{"compound": "Ag4Al7(001)", "space_group": "#12", "system": "6.6 Å thick film", "method": "BEEF-vdW", "theoretical band gap Eg [eV]": 0.0}
{"compound": "KICl2", "space_group": "C2/c", "system": "(001) surface, 4.3 Å film", "method": "SG4", "theoretical direct gap Eg,dir [eV]": 2.832}
{"compound": "MnFeNi2", "space_group": "#123", "system": "neutral Mn-on-Fe antisite defect (Mn_Fe), 32 atoms per supercell, pure elements as reference", "method": "r²SCAN+rVV10", "formation energy [eV]": -0.7}
{"compound": "Cd4Zn4Te3S5", "space_group": "#8", "method": "PBEsol+D3(BJ)", "effective mass of electrons [m0]": 0.12}
{"compound": "Ta4W5(10-10)", "space_group": "#164", "system": "7.8 Å thick film", "method": "PBEsol", "theoretical band gap Eg [eV]": 0.0}
{"compound": "Ca2RuZn3", "space_group": "#166", "method": "HISS", "density of electronic states g(E) within roughly 0.4 eV on either side of the Fermi level [states/eV per atom]": 0.373}
{"compound": "Au4In4Sn3Sb", "space_group": "#1", "system": "neutral Au monovacancy (V_Au) (next to 5 In and 3 Sn), periodic cell with 36 atoms", "method": "r²SCAN+SOC", "density of electronic states g(E) within roughly 0.4 eV on either side of the Fermi level [states/eV per atom]": 0.376}
{"compound": "ZnGeH6", "space_group": "R-3", "system": "Sb substituting for Zn, 1 in 4", "method": "HSE06", "density of electronic states g(E) within roughly 0.4 eV on either side of the Fermi level [states/eV per atom]": 0.085}
{"compound": "Ni2AuCu", "space_group": "I-4m2", "system": "(100) surface, 5.5 Å film", "method": "PBEsol", "WF [eV]": 5.1}
{"compound": "Sc2SiSe", "space_group": "Cmcm", "method": "LDA", "remark": "doubtful: it includes the strain energy of another functional's geometry", "E_f [eV/atom]": -1.4}
{"compound": "Na3LiH4Se4", "space_group": "#3", "method": "PET-OMAD-S (machine-learned potential)", "K0 [GPa]": 13}
{"compound": "ordered Ba0.75Sr0.25(100)", "space_group": "#12", "system": "9.2 Å thick film", "method": "PBEsol", "WF [eV]": 2.4}